First-principles data

According to DFT (PBEsol), LuYC<sub>3</sub>N<sub>6</sub> [Cm] has a volume of 12.2 Å³ per atom.
At the MACE-MPA-0 (machine-learned potential) level, AuGeSb [F-43m] (+3% uniaxial strain along [110]) shows a volume of 24.1 Å³ per atom.